Rh₂Ni₃, (001)-oriented film, slab thickness ca. 13 Å, Miller indices {110} referred to the underlying cubic lattice / DFT (PBEsol) / theoretical band gap 0.0 eV
Ta₂RuNiSn₂ (I-42d, tetragonal) / TASK / theoretical band gap 0.5 eV
NaAg₃ZrSe₃S (R3m, rhombohedral) / r²SCAN+rVV10 / theoretical band gap 1.5 eV
(110) SrHfPd₂ surface (P4/mmm, tetragonal), 7.2 Å slab / optB88-vdW / theoretical band gap 0.0 eV